MACE-MPA-0 (machine-learned potential) run on BiNaO₆Zr₂ (space group C2/m) finished: Hill-averaged shear modulus GH = 30.56 GPa, Young's modulus E in the Hill approximation = 77.28 GPa, Poisson's ratio νH in the Hill approximation = 0.264, vL (polycrystal) = 4.475 km/s, polycrystalline shear wave velocity = 2.533 km/s, Debye temperature from elastic wave velocities = 321.2 K
PET-OMAD-S+D3(BJ) (machine-learned potential) run on AlCaGaSSe₂Te (space group P1) finished: Hill-averaged shear modulus GH = 16.81 GPa, Young's modulus E in the Hill approximation = 42.91 GPa, Poisson's ratio νH in the Hill approximation = 0.277, vL (polycrystal) = 3.512 km/s, polycrystalline shear wave velocity = 1.952 km/s, Debye temperature from elastic wave velocities = 223.0 K
PET-OMat-S (machine-learned potential) run on CuMo₇ (space group I4/mmm) finished: Hill-averaged shear modulus GH = 80.78 GPa, Young's modulus E in the Hill approximation = 216.0 GPa, single-crystal elastic constant C11 = 342.7 GPa, single-crystal elastic constant C12 = 152.7 GPa, single-crystal elastic constant C13 = 172.3 GPa, single-crystal elastic constant C33 = 307.2 GPa
r²SCAN run on KIrS2 (space group P-3m1) finished: Hill-averaged shear modulus GH = 43.72 GPa, Young's modulus E in the Hill approximation = 110.6 GPa, single-crystal elastic constant C11 = 167.8 GPa, single-crystal elastic constant C12 = 57.88 GPa, single-crystal elastic constant C13 = 39.16 GPa
vdW-DF2 run on CaCdO₂ (space group P4/mmm) finished: Hill-averaged shear modulus GH = 58.51 GPa, Young's modulus E in the Hill approximation = 148.3 GPa, single-crystal elastic constant C11 = 185.9 GPa, single-crystal elastic constant C12 = 63.38 GPa, single-crystal elastic constant C13 = 68.23 GPa
SevenNet-l3i5 (machine-learned potential) run on As₃Cs₂PRu₄ (space group Amm2) finished: Hill-averaged shear modulus GH = 21.11 GPa, Young's modulus E in the Hill approximation = 54.72 GPa, Poisson's ratio νH in the Hill approximation = 0.296, vL (polycrystal) = 3.421 km/s, polycrystalline shear wave velocity = 1.842 km/s, Debye temperature from elastic wave velocities = 210.2 K
MACE-MPA-0 (machine-learned potential) run on O₆ScTaZr (space group P4₂nm) finished: Hill-averaged shear modulus GH = 89.67 GPa, Young's modulus E in the Hill approximation = 232.8 GPa, single-crystal elastic constant C11 = 244.0 GPa, single-crystal elastic constant C12 = 168.3 GPa, single-crystal elastic constant C13 = 129.6 GPa, single-crystal elastic constant C33 = 411.3 GPa
LDA run on TeTl₂ (space group P3̄m1) finished: Hill-averaged shear modulus GH = 13.53 GPa, Young's modulus E in the Hill approximation = 35.08 GPa, single-crystal elastic constant C11 = 53.50 GPa, single-crystal elastic constant C12 = 18.27 GPa, single-crystal elastic constant C13 = 23.95 GPa, single-crystal elastic constant C33 = 29.06 GPa